Simulation summary

We ran ωB97M-V/SMD//B3LYP-D4 with no outer waters on aqueous [Cu(C3H3O4)(H2O)4]⁺ (square pyramidal, doublet, ligand bound by 1 carboxyl O, protonated at carboxyl O; ligand, in any protonation state: malonate) and found that its E(HOMO) is -10.734 eV, its LUMO energy (may be a diffuse state) is -0.989 eV, its continuum solvation free energy ΔG_solv is -330.5 kJ mol⁻¹ and its μ (center-of-mass origin) is 11.31 D.

When the uncharged aqueous species [Ni(HPO4)(H2O)5] (octahedral, triplet, ligand bound by 1 phosphoryl O, protonated at phosphoryl O; ligand, in any protonation state: phosphate) is calculated with ωB97M-V/SMD//B3LYP-D4 with no outer waters, the E(HOMO) is -9.566 eV, the LUMO energy (may be a diffuse state) is 0.557 eV, the continuum solvation free energy ΔG_solv is -284.3 kJ mol⁻¹ and the dipole magnitude is 21.46 D.

We ran ωB97M-V/SMD//B3LYP-D4 with no outer waters on the aqueous [Fe(C2H7O7P2)(H2O)4]²⁺ ion (octahedral, sextet, ligand bound by 2 phosphoryl O, protonated at alcohol O and phosphoryl O ×3; ligand, in any protonation state: 1-hydroxyethane-1,1-diphosphonate) and found that its E(HOMO) is -10.684 eV, its LUMO energy (may be a diffuse state) is -2.097 eV, its continuum solvation free energy ΔG_solv is -905.0 kJ mol⁻¹ and its μ (center-of-mass origin) is 18.16 D.

When the uncharged aqueous species [TaCl2(OH)3(H2O)] (octahedral, singlet) is calculated with ωB97M-V/SMD//B3LYP-D4 with no outer waters, the E(HOMO) is -10.153 eV, the LUMO energy (may be a diffuse state) is 0.389 eV, the continuum solvation free energy ΔG_solv is -106.9 kJ mol⁻¹ and the dipole magnitude is 7.42 D.

When aqueous [CeF7]³⁻ (capped octahedral, singlet) is calculated with ωB97M-V/SMD//B3LYP-D4 with no outer waters, the E(HOMO) is -10.908 eV, the LUMO energy (may be a diffuse state) is -0.117 eV, the continuum solvation free energy ΔG_solv is -1766.2 kJ mol⁻¹ and the μ (center-of-mass origin) is 0.83 D.

When aqueous-phase [Sb(OH)6]− (octahedral, singlet) is calculated with ωB97M-V/SMD//B3LYP-D4 with no outer waters, the E(HOMO) is -10.612 eV, the LUMO energy (may be a diffuse state) is 0.404 eV, the continuum solvation free energy ΔG_solv is -309.4 kJ mol⁻¹ and the μ (center-of-mass origin) is 3.66 D.

We ran ωB97M-V/SMD//B3LYP-D4 with no outer waters on aqueous-phase [Ti(C2O4)(OH)3(H2O)]− (distorted octahedral, singlet, ligand bound by 2 carboxyl O; ligand, in any protonation state: oxalate) and found that its E(HOMO) is -9.910 eV, its LUMO energy (may be a diffuse state) is 0.524 eV, its continuum solvation free energy ΔG_solv is -323.4 kJ mol⁻¹ and its μ (center-of-mass origin) is 11.85 D.

When the aqueous [Bi(NH3)2(OH)(H2O)3]²⁺ ion (roughly octahedral, singlet) is calculated with ωB97M-V/SMD//B3LYP-D4 with no outer waters, the E(HOMO) is -10.584 eV, the LUMO energy (may be a diffuse state) is 0.557 eV, the continuum solvation free energy ΔG_solv is -903.9 kJ mol⁻¹ and the μ (center-of-mass origin) is 8.10 D.

When aqueous [Ga(C2H4NO2)2(H2O)2]⁺ (octahedral, singlet, ligand bound by 2 amine N and 2 carboxyl O; ligand, in any protonation state: glycinate) is calculated with ωB97M-V/SMD//B3LYP-D4 with no outer waters, the E(HOMO) is -10.363 eV, the LUMO energy (may be a diffuse state) is 0.449 eV, the continuum solvation free energy ΔG_solv is -483.9 kJ mol⁻¹ and the μ (center-of-mass origin) is 20.48 D.

We ran ωB97M-V/SMD//B3LYP-D4 with no outer waters on the aqueous species Co(H2O)6³⁺ (octahedral, singlet) and found that its E(HOMO) is -13.419 eV, its LUMO energy (may be a diffuse state) is -1.628 eV, its continuum solvation free energy ΔG_solv is -2060.3 kJ mol⁻¹ and its μ (center-of-mass origin) is 0.04 D.

We ran ωB97M-V/SMD//B3LYP-D4 with no outer waters on Mn(C3H4N2)(OH)(H2O)4⁺ (aq) (distorted octahedral, sextet, ligand bound by 1 ring N, protonated at ring N; ligand, in any protonation state: imidazole) and found that its E(HOMO) is -8.687 eV, its LUMO energy (may be a diffuse state) is 0.509 eV, its continuum solvation free energy ΔG_solv is -295.6 kJ mol⁻¹ and its μ (center-of-mass origin) is 6.90 D.

We ran ωB97M-V/SMD//B3LYP-D4 with no outer waters on the aqueous [Cu(NH3)6]²⁺ ion (octahedral, doublet) and found that its E(HOMO) is -9.245 eV, its LUMO energy (may be a diffuse state) is 0.164 eV, its continuum solvation free energy ΔG_solv is -777.2 kJ mol⁻¹ and its μ (center-of-mass origin) is 0.18 D.

When the aqueous species Fe(H2O)6³⁺ (octahedral, sextet) is calculated with ωB97M-V/SMD//B3LYP-D4 with no outer waters, the E(HOMO) is -12.939 eV, the LUMO energy (may be a diffuse state) is -2.692 eV, the continuum solvation free energy ΔG_solv is -1959.8 kJ mol⁻¹ and the μ (center-of-mass origin) is 3.85 D.

When aqueous [Cu(C2HO4)(H2O)2] (roughly seesaw, singlet, ligand bound by 2 carboxyl O, protonated at carboxyl O; ligand, in any protonation state: oxalate) is calculated with ωB97M-V/SMD//B3LYP-D4 with no outer waters, the E(HOMO) is -8.429 eV, the LUMO energy (may be a diffuse state) is 0.546 eV, the continuum solvation free energy ΔG_solv is -122.2 kJ mol⁻¹ and the dipole magnitude is 10.68 D.

When GaF2(H2O)4⁺ (aq) (octahedral, singlet) is calculated with ωB97M-V/SMD//B3LYP-D4 with no outer waters, the E(HOMO) is -12.567 eV, the LUMO energy (may be a diffuse state) is 0.301 eV, the continuum solvation free energy ΔG_solv is -352.0 kJ mol⁻¹ and the μ (center-of-mass origin) is 5.00 D.

We ran ωB97M-V/SMD//B3LYP-D4 with no outer waters on aqueous [Sn(OH)4(H2O)2] (distorted octahedral, singlet) and found that its E(HOMO) is -10.799 eV, its LUMO energy (may be a diffuse state) is 0.226 eV, its continuum solvation free energy ΔG_solv is -150.7 kJ mol⁻¹ and its dipole magnitude is 6.47 D.

We ran ωB97M-V/SMD//B3LYP-D4 with no outer waters on the uncharged aqueous species [IrCl3(H2O)3] (octahedral, singlet) and found that its E(HOMO) is -8.933 eV, its LUMO energy (may be a diffuse state) is 0.386 eV, its continuum solvation free energy ΔG_solv is -135.7 kJ mol⁻¹ and its dipole magnitude is 6.90 D.

When Co(C2H4NO2)(H2O)4⁺ (aq) (octahedral, quartet, ligand bound by 1 O on N and 1 carbonyl O, protonated at amide N; ligand, in any protonation state: acetohydroxamate) is calculated with ωB97M-V/SMD//B3LYP-D4 with no outer waters, the E(HOMO) is -8.631 eV, the LUMO energy (may be a diffuse state) is 0.485 eV, the continuum solvation free energy ΔG_solv is -336.4 kJ mol⁻¹ and the μ (center-of-mass origin) is 8.72 D.

When the aqueous [Ru(H2O)6]²⁺ ion (octahedral, singlet) is calculated with ωB97M-V/SMD//B3LYP-D4 with no outer waters, the E(HOMO) is -8.436 eV, the LUMO energy (may be a diffuse state) is 0.302 eV, the continuum solvation free energy ΔG_solv is -910.0 kJ mol⁻¹ and the μ (center-of-mass origin) is 0.05 D.

When aqueous-phase [TaF2(OH)4]− (octahedral, singlet) is calculated with ωB97M-V/SMD//B3LYP-D4 with no outer waters, the E(HOMO) is -10.640 eV, the LUMO energy (may be a diffuse state) is 0.866 eV, the continuum solvation free energy ΔG_solv is -301.8 kJ mol⁻¹ and the μ (center-of-mass origin) is 7.47 D.

When the uncharged aqueous species [Cu(C7H3NO4)(H2O)2] (square pyramidal, doublet, ligand bound by 2 carboxyl O and 1 ring N; ligand, in any protonation state: dipicolinate) is calculated with ωB97M-V/SMD//B3LYP-D4 with no outer waters, the E(HOMO) is -9.963 eV, the LUMO energy (may be a diffuse state) is -0.577 eV, the continuum solvation free energy ΔG_solv is -165.3 kJ mol⁻¹ and the dipole magnitude is 6.31 D.

We ran ωB97M-V/SMD//B3LYP-D4 with no outer waters on aqueous [Au(C6H5N3)(H2O)3]³⁺ (square planar, singlet, ligand bound by 1 ring N, protonated at ring N; ligand, in any protonation state: benzotriazole) and found that its E(HOMO) is -9.799 eV, its LUMO energy (may be a diffuse state) is -2.935 eV, its continuum solvation free energy ΔG_solv is -1858.0 kJ mol⁻¹ and its μ (center-of-mass origin) is 10.36 D.

When C2H6NO2⁺ in water (singlet, protonated at amine N and carboxyl O; ligand, in any protonation state: glycinate) is calculated with ωB97M-V/SMD//B3LYP-D4 with no outer waters, the E(HOMO) is -11.314 eV, the LUMO energy (may be a diffuse state) is 0.836 eV, the continuum solvation free energy ΔG_solv is -334.3 kJ mol⁻¹ and the μ (center-of-mass origin) is 8.38 D.

When aqueous [Nb(C4H4O6)(OH)3(H2O)] (distorted octahedral, singlet, ligand bound by 1 alcohol O and 1 carboxyl O, protonated at alcohol O and carboxyl O; ligand, in any protonation state: L-tartrate) is calculated with ωB97M-V/SMD//B3LYP-D4 with no outer waters, the E(HOMO) is -10.226 eV, the LUMO energy (may be a diffuse state) is 0.442 eV, the continuum solvation free energy ΔG_solv is -180.4 kJ mol⁻¹ and the dipole magnitude is 10.83 D.

When Hg(C5H7O2)(H2O)⁺ (aq) (linear, singlet, ligand bound by 1 C; ligand, in any protonation state: acetylacetonate) is calculated with ωB97M-V/SMD//B3LYP-D4 with no outer waters, the E(HOMO) is -10.021 eV, the LUMO energy (may be a diffuse state) is -0.244 eV, the continuum solvation free energy ΔG_solv is -351.3 kJ mol⁻¹ and the μ (center-of-mass origin) is 12.68 D.

We ran ωB97M-V/SMD//B3LYP-D4 with no outer waters on the aqueous [Hg(C3H4N2)(H2O)5]²⁺ ion (distorted octahedral, singlet, ligand bound by 1 ring N, protonated at ring N; ligand, in any protonation state: imidazole) and found that its E(HOMO) is -9.608 eV, its LUMO energy (may be a diffuse state) is 0.014 eV, its continuum solvation free energy ΔG_solv is -796.7 kJ mol⁻¹ and its μ (center-of-mass origin) is 2.48 D.

When the aqueous [Mg(H2O)6]²⁺ ion (octahedral, singlet) is calculated with ωB97M-V/SMD//B3LYP-D4 with no outer waters, the E(HOMO) is -12.231 eV, the LUMO energy (may be a diffuse state) is 0.372 eV, the continuum solvation free energy ΔG_solv is -878.1 kJ mol⁻¹ and the μ (center-of-mass origin) is 0.16 D.

When aqueous [Fe(C4H4O6)(H2O)3] (octahedral, quintet, ligand bound by 1 alcohol OH and 2 carboxyl O, protonated at alcohol O and coordinated alcohol O; ligand, in any protonation state: L-tartrate) is calculated with ωB97M-V/SMD//B3LYP-D4 with no outer waters, the E(HOMO) is -8.512 eV, the LUMO energy (may be a diffuse state) is 0.556 eV, the continuum solvation free energy ΔG_solv is -279.0 kJ mol⁻¹ and the dipole magnitude is 23.54 D.

We ran ωB97M-V/SMD//B3LYP-D4 with no outer waters on the aqueous [Cu(C2H3N3)(H2O)5]²⁺ ion (octahedral, doublet, ligand bound by 1 ring N, protonated at ring N; ligand, in any protonation state: 1,2,3-triazole) and found that its E(HOMO) is -10.513 eV, its LUMO energy (may be a diffuse state) is -1.016 eV, its continuum solvation free energy ΔG_solv is -812.7 kJ mol⁻¹ and its μ (center-of-mass origin) is 2.03 D.

When the aqueous species Ru(NH2OH)2(H2O)4³⁺ (octahedral, doublet, ligand bound by 1 O on N and 1 amine N, protonated at O on N and amine N; ligand, in any protonation state: hydroxylamine) is calculated with ωB97M-V/SMD//B3LYP-D4 with no outer waters, the E(HOMO) is -10.354 eV, the LUMO energy (may be a diffuse state) is -1.472 eV, the continuum solvation free energy ΔG_solv is -1830.8 kJ mol⁻¹ and the μ (center-of-mass origin) is 3.72 D.

When Cu(C2H8N2)(OH)(H2O)2⁺ (aq) (square pyramidal, doublet, ligand bound by 2 amine N; ligand, in any protonation state: ethylenediamine) is calculated with ωB97M-V/SMD//B3LYP-D4 with no outer waters, the E(HOMO) is -9.433 eV, the LUMO energy (may be a diffuse state) is 0.002 eV, the continuum solvation free energy ΔG_solv is -319.9 kJ mol⁻¹ and the μ (center-of-mass origin) is 8.34 D.

We ran ωB97M-V/SMD//B3LYP-D4 with no outer waters on the uncharged aqueous species [Ti(C6H4O2)2(H2O)2] (distorted octahedral, singlet, ligand bound by 4 phenolic O; ligand, in any protonation state: catecholate) and found that its E(HOMO) is -7.976 eV, its LUMO energy (may be a diffuse state) is -0.103 eV, its continuum solvation free energy ΔG_solv is -152.7 kJ mol⁻¹ and its dipole magnitude is 12.67 D.